DFT results

cubic HfRh2Cd in Fm-3m, wavelength: 633, thickness: 10
functional: PBEsol
average 400–700 nm optical absorption per particle volume for a small spherical nanoparticle in water: 13.9 μm² per μm³
average 700–1350 nm optical absorption per particle volume for a small spherical nanoparticle in water: 4.7 μm² per μm³
average interband ε2 from 800 to 2500 nm: 44.5